α-Al<sub>2</sub>O<sub>3</sub>, sodium substitutional on aluminum, charge -1, spin 1/2, about C1 symmetry, nucleus: O with 3 Al at 1.87 to 1.96 Å and 1 Na at 2.10 Å, with the most spin by HSE06 hybrid DFT → l = 1 component of the spin population in the atom's PAW sphere 0.545 electrons
monoclinic HfO2 (P21/c), In on Hf's site next to Si on Hf's site, charge 0, spin 1/2, about C1 symmetry, nucleus: O with 1 O at 2.10 Å and 3 Hf at 2.10 to 2.16 Å, 2.1 Å from the atom with the most spin by HSE06 hybrid DFT (remark: a lower, rearranged state exists) → l = 1 component of the spin population in the atom's PAW sphere 0.395 electrons
w-AlN, carbon–zinc defect pair (C<sub>N</sub>–Zn<sub>Al</sub>), charge -1, spin 1/2, about C3v symmetry, nucleus: N with 3 Al at 1.85 to 1.86 Å and 1 Zn at 2.00 Å, 3.3 Å from the atom with the most spin, mean of 3 alike by HSE06 hybrid DFT → l = 1 component of the spin population in the atom's PAW sphere 0.029 electrons
m-ZrO<sub>2</sub>, silver substitutional on zirconium, charge +2, spin 1/2, about C1 symmetry, nucleus: O with 3 Zr at 2.17 to 2.24 Å, with the most spin by HSE06 hybrid DFT (remark: a lower, rearranged state exists) → l = 1 component of the spin population in the atom's PAW sphere 0.658 electrons
HfSiO<sub>4</sub> (I4<sub>1</sub>/amd), tin substitutional on hafnium, charge -1, spin 1/2, about D2d symmetry, nucleus: O with 1 Si at 1.61 Å, 1 Hf at 2.08 Å and 1 Sn at 2.39 Å, 2.39 Å from the atom with the most spin, mean of 4 alike by HSE06 hybrid DFT (remark: this charge is never the stable one) → l = 1 component of the spin population in the atom's PAW sphere 0.029 electrons
hexagonal GaN, molybdenum substitutional on gallium, charge +1, spin 1, about C3v symmetry, nucleus: N with 3 Ga at 1.98 Å and 1 Mo at 2.02 Å, 2.02 Å from the atom with the most spin by HSE06 hybrid DFT → l = 1 component of the spin population in the atom's PAW sphere 0.017 electrons
ZrSiO4 (I41/amd), F on O's site next to Y on Zr's site, charge +1, spin 1/2, about C1 symmetry, nucleus: O with 1 Si at 1.60 Å, 1 Zr at 2.21 Å and 1 Y at 2.33 Å, 2.53 Å from the atom with the most spin by HSE06 hybrid DFT → l = 1 component of the spin population in the atom's PAW sphere 0.049 electrons
cubic Y<sub>2</sub>O<sub>3</sub> (Ia-3), aluminum–silicon defect pair (Al<sub>Y</sub>–Si<sub>Y</sub>), charge 0, spin 1/2, on the Y site with 6 O at a mean 2.28 Å and the Y site with 6 O at a mean 2.28 Å, about C1 symmetry, nucleus: O with 4 Y at 2.23 to 2.29 Å, 4.26 Å from the atom with the most spin by HSE06 hybrid DFT (remark: this charge is never the stable one) → l = 1 component of the spin population in the atom's PAW sphere 0.013 electrons